When a Pca2_1 Hf0.5Zr0.5O2 (100) slab in vacuum (6 cation layers) (pristine surfaces, applied biaxial strain +1.5%, c-axis polarization, Hf and Zr occupying alternate cation planes) is calculated with r2SCAN+rVV10 (remark: not checked against measurements; it may have no barrier to the lower form; only metastable), the mean metal–ligand bond distance ⟨d⟩ in metal layer 1 numbered from the positive polar face is 2.063 Å, the mean metal–ligand bond distance ⟨d⟩ in metal layer 2 numbered from the positive polar face is 2.122 Å, the mean metal–ligand bond distance ⟨d⟩ in metal layer 3 numbered from the positive polar face is 2.138 Å, the mean metal–ligand bond distance ⟨d⟩ in metal layer 4 numbered from the positive polar face is 2.139 Å, the mean metal–ligand bond distance ⟨d⟩ in metal layer 5 numbered from the positive polar face is 2.126 Å and the mean metal–ligand bond distance ⟨d⟩ in metal layer 6 numbered from the positive polar face is 2.061 Å.
We ran r2SCAN+rVV10 on a free-standing (11-20) film of 10 cation layers cut from wurtzite (P63mc) AlN (with 1 H2O taken up on each face per 27 Å² cell) (remark: not checked against measurements) and found that its average bond length in cation layer 1 from the surface (averaged over both surfaces) is 1.815 Å, its average bond length in cation layer 2 from the surface (averaged over both surfaces) is 1.870 Å, its average bond length in cation layer 3 from the surface (averaged over both surfaces) is 1.894 Å, its average bond length in cation layer 4 from the surface (averaged over both surfaces) is 1.887 Å and its average bond length in cation layer 5 from the surface (averaged over both surfaces) is 1.888 Å.
We ran r2SCAN+rVV10 on an isolated slab with 5 metal-atom layers built from bulk P21/c ZrO2 in the (111) orientation (HCl coverage of 1 per 49 Å² on each side) (remark: not checked against measurements) and found that its average bond length in cation layer 1 from the surface (averaged over both surfaces) is 2.146 Å, its average bond length in cation layer 2 from the surface (averaged over both surfaces) is 2.137 Å and its average bond length in cation layer 3 from the surface (averaged over both surfaces) is 2.140 Å.
When a free-standing (110) film of 4 cation layers cut from non-polar orthorhombic (Pbcn) HfO2 (indexed on a 4.9 × 5.7 × 5.2 Å cell, with 3 H2O taken up on each face per 39 Å² cell) is calculated with r2SCAN+rVV10 (remark: not checked against measurements), the average bond length in cation layer 1 from the surface (averaged over both surfaces) is 2.078 Å and the average bond length in cation layer 2 from the surface (averaged over both surfaces) is 2.082 Å.
When a free-standing (100)-oriented anatase TiO2 film (I41/amd, 8 cation layers thick) (before adsorption) is calculated with r2SCAN+rVV10 (remark: not checked against measurements), the average bond length in cation layer 1 from the surface (averaged over both surfaces) is 1.881 Å, the average bond length in cation layer 2 from the surface (averaged over both surfaces) is 1.950 Å, the average bond length in cation layer 3 from the surface (averaged over both surfaces) is 1.937 Å and the average bond length in cation layer 4 from the surface (averaged over both surfaces) is 1.947 Å.
We ran r2SCAN+rVV10 on a free-standing (111) film of 2 cation layers cut from cubic (fluorite, Fm-3m) CeO2 (bare) (remark: not checked against measurements) and found that its average bond length in cation layer 1 from the surface (averaged over both surfaces) is 2.339 Å.
We ran r2SCAN+rVV10 on an unsupported (100) nanosheet of 9 cation layers taken from cubic rock-salt GaN (Fm-3m) (before adsorption) (remark: not checked against measurements) and found that its average bond length in cation layer 1 from the surface (averaged over both surfaces) is 2.100 Å, its average bond length in cation layer 2 from the surface (averaged over both surfaces) is 2.110 Å, its average bond length in cation layer 3 from the surface (averaged over both surfaces) is 2.108 Å, its average bond length in cation layer 4 from the surface (averaged over both surfaces) is 2.109 Å and its average bond length in cation layer 5 from the surface (averaged over both surfaces) is 2.109 Å.
We ran r2SCAN+rVV10 on the 6-cation-layer free-standing (100) slab of α-PbO2-structured SnO2 (Pbcn) (4.7 x 5.7 x 5.2 Å reference cell for hkl, uncovered surfaces) (remark: not checked against measurements) and found that its average bond length in cation layer 1 from the surface (averaged over both surfaces) is 2.022 Å, its average bond length in cation layer 2 from the surface (averaged over both surfaces) is 2.060 Å and its average bond length in cation layer 3 from the surface (averaged over both surfaces) is 2.063 Å.
When a free-standing (101) film of 6 cation layers cut from rutile (P42/mnm) GeO2 (bare) is calculated with r2SCAN+rVV10 (remark: not checked against measurements), the average bond length in cation layer 1 from the surface (averaged over both surfaces) is 1.808 Å, the average bond length in cation layer 2 from the surface (averaged over both surfaces) is 1.884 Å and the average bond length in cation layer 3 from the surface (averaged over both surfaces) is 1.889 Å.
We ran r2SCAN+rVV10 on a free-standing (100) film of 2 cation layers cut from body-centred tetragonal (P42/mnm) ZnO (5.5 x 5.5 x 3.3 Å reference cell for hkl, uncovered surfaces) (remark: not checked against measurements) and found that its average bond length in cation layer 1 from the surface (averaged over both surfaces) is 1.891 Å.